DFT results

Formula; Case; Method; Remark; Result
reaction MoO(PhEt)* → MoO* + PhEt* on Mo(111); PhEt: ethylbenzene; r2SCAN+rVV10//rev-vdW-DF2; this method puts whole depositions too far uphill; reaction energy E_rxn, non-interacting separate adsorbates 0.27 eV
methylated amorphous SiO2 (a model of SiOCH), with 2.8 Si-CH3 and 1.4 OH per nm²; "reaction [CHO2]* + Ru(EtCp)2 → EtCp* + [CHO2]Ru(EtCp) (Ru(EtCp)2 = bis(ethylcyclopentadienyl)ruthenium) at a full inhibitor layer of HCOOH (bound by HCOOH + OH* → CHO2* + H2O; 1.4 per nm²), 1.45 nm² cell"; rev-vdW-DF2//r2SCAN+rVV10; "not checked against measurements; one patch of a glass that a learned potential made; the slab may have a lower form"; "E(adsorbed products) − E(separated reactants) 1.66 eV; energy of the separated products relative to the separated reactants 2.57 eV"